Simulation summary

Q: What does HSE06, as a correction to r2SCAN give for the (110) surface of Gd₂ZrO₅ (gadolinium zirconium oxide) in Cmcm (remark: about 0.5 eV less on a face of like energy)?
A: The electron affinity by HSE06 is 1.13 eV and the ionisation energy by HSE06 is 6.61 eV.